Simulation summary

Q: What does r2SCAN+SOC give for In2GaAlAs3P in Cm (-2% (001) biaxial strain)?
A: The cell volume per atom is 24.2 Å³ per atom.

Q: What does SOGGA11 give for SrIn5 in P6/mmm?
A: The cell volume per atom is 30.2 Å³ per atom.